| Crystal | Symmetry | System | Method | Remark | Result |
|---|---|---|---|---|---|
| CdBrI | P3m1 | two-dimensional structure, 4 layers | PBE+D3 | - | cleavage energy 0.22 J m⁻² |
| B6P | R-3m | neutral B vacancy (next to 6 B), 28-atom cell, P-rich | WC | doubtful: it includes the strain energy of another functional's geometry | defect formation enthalpy ΔH_f 4.72 eV |
| Pb3SSe2 | Immm | (001) surface, 6.5 Å film | PBE | - | surface energy γ 0.49 J m⁻² |
| Mg₂ZnO₃(101̄0) surface | P3̄m1 | 7.8 Å film | MACE-MPA-0 (machine-learned potential) | - | surface energy γ 2.30 J m⁻² |